DFT results

SrCd4O5 (C2/m), lattice fixed to that of SrCa4O5 | HSE | calculated band gap 1.57 eV
CuNCO (Cmcm) | r²SCAN+rVV10 | electron effective mass 0.56 m₀
Ba3Ti2O7 (Imm2) | GGA-PBEsol (remark: doubtful) | hole eff. mass (directional harmonic avg.) 6.053 m₀
Mo5Ni4 (I4/mmm) | r²SCAN | lattice parameter along the a axis 8.196 angstrom | lattice constant c 3.567 angstrom | density 9.902 g/cc | nearest-neighbor distance averaged over all atoms 2.581 angstrom | minimum first-shell distance around Ni 2.575 angstrom | maximum first-shell Ni–neighbour separation r_max 2.771 angstrom
PtSeO4 (Cmcm) | GGA-PBEsol (remark: doubtful: the gap is so narrow that the bands may be crossed or inverted) | calculated band gap 0.12 eV
RuBi4Br2 (I4/m), (110) plane strained biaxially by +2% | rev-vdW-DF2 (remark: doubtful: the cells may differ in a second way, such as a distortion that only some of them made, so their differences needn't come from the stated change) | calculated direct band gap 0.568 eV
Y2MgAl (P4/mmm) | GGA-PBEsol | bulk modulus 55 GPa
Ac2SiI2 (P-3m1) | rev-vdW-DF2 | elastic stiffness coefficient c33 26.28 GPa | elastic stiffness coefficient c44 7.57 GPa | Poisson's ratio (Voigt–Reuss–Hill average) 0.274